DFT-r2SCAN gives Sn2NiBa (#65) an absolute value of the nuclear quadrupole coupling constant of nickel of 7.47 MHz and a max. NQR freq. (Ni) of 4.08 MHz.
r2SCAN+rVV10 gives Pu2CdCs3S6 (#12) an occupied Pu 5f band centre relative to EF of -1.45 eV, a per-atom electron population of the occupied S(3p) states of 4.8 and an occupied S 3p band centre relative to EF of -2.63 eV.
r2SCAN+rVV10 shifted to the HSE06 gap gives BiSiSe3 (#148) a calculated absorption threshold measured from the band-gap energy of 0.51 eV, a direct optical absorption onset E_onset at 10 μm⁻¹ of 2.44 eV, a direct optical absorption coefficient α at λ = 589 nm of 2.8 per μm and an ideal solar cell efficiency η (thickness L = 0.5 μm, direct absorption) of 22.3 %.
DFT-r2SCAN predicts that Cr4AlAuS8 (#216) has an average on-site plus induced spin moment μs per Cr of 3 μ_B.
DFT-r2SCAN gives YPTe (Pnma) a mean Bader basin volume V_Bader of Y of 15.6 Å^3, a mean Bader basin volume V_Bader of P of 23.6 Å^3 and a mean Bader basin volume V_Bader of Te of 35.6 Å^3.
r2SCAN+rVV10 gives PuBi2Na3Te6 (#12) a convex hull distance ΔE_hull of 3 meV per atom, an atomization energy per atom of 3.15 eV atom⁻¹, a ρ of 6.39 g/cm^3 and a formation energy per atom including spin-orbit coupling of -0.827 eV atom⁻¹.
DFT-r2SCAN predicts that ZnFe2 (#141) has an unscreened intraband plasma energy of 4.86 eV, a minimum unscreened ħω_p over polarizations of 4.29 eV, a position of the lowest plasmon resonance of 15.87 eV, a localized surface plasmon resonance quality factor −ε1/ε2 at 633 nm of 0.41, an absorptance averaged over the solar spectrum in the opaque limit of 34 % and a visible transmittance T_vis at a film thickness of 10 nm of 25 %.
DFT-r2SCAN predicts that VUSr2S6 (#2) has a magnetic polarization J of 0.15 T.